r2SCAN gives one H trapped in an O vacancy in amorphous InGaZnO4 (charge state +1, H bonded to Zn (1.75 Å) and In (2.01 Å), closest O 2.70 Å away from H) (remark: a learned potential made the glass; this method's wavenumbers just missed their lab check) a highest harmonic wavenumber of H of 1234 cm⁻¹ and a Bader charge on H of -0.46 e.
r2SCAN predicts that an H at an O vacancy site in amorphous In Ga oxide with In and Ga in the atomic ratio 2:1 (q = -1, H–In = 1.76 and 2.43 Å, nearest O at 2.41 Å from H) (remark: a learned potential made the glass; this method's wavenumbers just missed their lab check) has a highest harmonic wavenumber of H of 1604 cm⁻¹ and a Bader charge on H of -0.44 e.
r2SCAN predicts that interstitial H in amorphous Ga-Zn oxide (Ga:Zn = 2:1) (charge -1, with H bonded to Zn at 1.65 Å, Zn at 1.93 Å, and 2.60 Å from the nearest O) (remark: a learned potential made the glass; this method's wavenumbers just missed their lab check) has a highest harmonic wavenumber of H of 1415 cm⁻¹ and a Bader charge on H of -0.44 e.
r2SCAN predicts that hydrogen interstitial (H_i) in amorphous In-Zn oxide with In:Zn = 5:1 (q = -1, H–In = 1.89 and 2.01 Å, nearest O at 2.62 Å from H) (remark: a learned potential made the glass; this method's wavenumbers just missed their lab check) has a highest harmonic wavenumber of H of 1479 cm⁻¹ and a Bader charge on H of -0.49 e.
r2SCAN gives an H at an O vacancy site in amorphous In Zn oxide with In and Zn in the atomic ratio 2:1 (In-bound H in charge state -1, bond length 1.74 Å, min. H···O separation 2.68 Å) (remark: a learned potential made the glass; this method's wavenumbers just missed their lab check) a highest harmonic wavenumber of H of 1668 cm⁻¹ and a Bader charge on H of -0.35 e.
r2SCAN gives an H at an O vacancy site in amorphous In Ga oxide with In and Ga in the atomic ratio 1:2 (Ga-bound H in charge state -1, bond length 1.52 Å, min. H···O separation 2.35 Å) (remark: a learned potential made the glass; this method's wavenumbers just missed their lab check) a highest harmonic wavenumber of H of 2089 cm⁻¹ and a Bader charge on H of -0.36 e.